WC gives a Nb$_{\mathrm{V}}$ center (next to 8 Ni and 4 V) in V$_3$Ni$_5$ in Pbam, No. 55 (1/12 substitution) a density of states within about 0.4 eV of the Fermi level of 1.043 states/eV per atom.

v2-sregTM gives Ba$_2$MgSn$_6$ in P$\bar{3}$m1, No. 164 a calculated band gap of 0.0 eV.

r2SCAN meta-GGA predicts that an As$_{\mathrm{P}}$ center in YNiP$_2$ in I$\bar{4}$m2, No. 119 (1/18 substitution) has a substitution energy of 0.4 eV.

DFT (PBEsol) gives the (001) surface of LaPd$_4$Sn$_6$ in I$\bar{4}$2m, No. 121 (film 15.0 angstroms in thickness) a density of states within about 0.2 eV of the Fermi level of 0.484 states/eV per atom.

MS-B86bl gives quaternary Heusler MnRhCoSn a calculated band gap of 0.0 eV.

DD-RSH-CAM predicts that K$_2$CdN$_{12}$ in C2/m, No. 12 has a calculated widest gap near the Fermi level of 6.657 eV and a calculated gap between filled and empty levels of 6.657 eV.

PBEsol+SOC predicts that stannite copper iron tin sulphide (remark: not the ground state) has a density of states within about 0.2 eV of the Fermi level of 0.408 states/eV per atom, a largest spin moment on one atom of 2.953 μB and a largest orbital moment on one atom, in size of 0.049 μB.

DFT (PBEsol) gives a Sb$_{\mathrm{Te}}$ center in CdHg$_2$SeTe$_2$ in I$\bar{4}$m2, No. 119 (1/10 substitution) a calculated gap between filled and empty levels of 0.000 eV.

r2SCAN meta-GGA gives K2Na2PdPtAs4 in C2/m a calculated band gap of 0.6 eV.

r2SCAN meta-GGA predicts that a V$_{\mathrm{Ge}}^{×}$ center (site 1 of 5) in ordered Ge$_{2.5}$Si$_{2.5}$C in P1, No. 1 (calculated in a cell of 48 atoms) has a mean outward shift of the defect site's first shell of neighbours of -0.493 Å and a largest shift of a host atom of 1.173 Å.

HSE06 hybrid DFT gives Mn$_5$Fe$_2$Ni$_3$ in P4/mmm, No. 123 a largest spin moment on one atom of 3.939 μB.

HSE06 hybrid DFT gives LaCuAuGe$_2$ in I$\bar{4}$m2, No. 119 a density of states within about 0.4 eV of the Fermi level of 0.221 states/eV per atom.

vdW-DF3-opt1 predicts that the (110) surface of AuCuSi in F$\bar{4}$3m, No. 216 (film 8.1 angstroms in thickness) (remark: doubtful) has a density of states within about 0.2 eV of the Fermi level of 0.279 states/eV per atom.

r2SCAN meta-GGA gives a V$_{\mathrm{P}}^{×}$ center (site 2 of 4) in B$_7$P$_4$AsSb$_2$ in Cm, No. 8 (calculated in a cell of 28 atoms) (remark: doubtful: the cell, or its vacuum, may be too small for this result) a mean outward shift of the defect site's first shell of neighbours of 0.509 Å and a largest shift of a host atom of 0.800 Å.

SevenNet-0 (machine-learned potential) predicts that a V$_{\mathrm{Ga}}^{×}$ center in CaPd$_4$Ga$_2$Al in R$\bar{3}$m, No. 166 (vs. pure elements, 32 atoms/cell) has a formation energy of 1.7 eV.

HSE06 hybrid DFT gives a Te$_{\mathrm{S}}$ center (site 3 of 3) in RbTlS$_5$ in Cm, No. 8 (1/20 substitution) a lattice constant a of 11.12 Å, a lattice constant b of 8.984 Å, a lattice constant c of 4.713 Å, a mean distance from the doped site to its 2 nearest neighbours of 2.395 Å and a change in volume per atom of 2.099 %.

HSE06 hybrid DFT predicts that the (100) surface of Pb$_2$HgS$_3$ in C2/m, No. 12 (film 18.0 angstroms in thickness) has an electron affinity of 3.5 eV.

HISS predicts that the (100) surface of YMoO3 in Pnma (11.8 Å film) (remark: not the ground state) has a net magnetic moment of 0.6 μB per atom.

r2SCAN meta-GGA gives a Na$_{\mathrm{Li}}$ center in Rb$_2$LiCdF$_6$ in Fm$\bar{3}$m, No. 225 (1/4 substitution) a density of states within about 0.4 eV of the Fermi level of 0.525 states/eV per atom.

rev-vdW-DF2 gives the (100) surface of Ti$_5$WGe$_2$Si$_2$ in Cmmm, No. 65 (film 7.1 angstroms in thickness) a density of states within about 0.2 eV of the Fermi level of 0.980 states/eV per atom.

DFT-LDA gives Al4PAsSb2 in P3m1 (remark: doubtful: the gap is so narrow that the bands may be inverted) a mean electron effective mass of 0.20 electron masses.

DFT (PBEsol) gives Hf$_2$In$_4$Ga in P4/mbm, No. 127 a reflectance at 589 nm of 55.10 %, a refractive index at 589 nm of 3.521, an extinction coefficient at 589 nm of 3.306, a refractive index at 193 nm of 0.856 and an extinction coefficient at 193 nm of 2.530.

PET-MAD-S 1.6 (machine-learned potential) gives Sr$_2$IrN$_2$ in I4/mmm, No. 139 (remark: without LO-TO splitting) a highest zone-center phonon frequency of 817 cm⁻¹.

HSEsol+SOC predicts that Pb$_3$Zn$_2$S$_5$ in C2/m, No. 12 has a mean electron effective mass of 0.25 electron masses.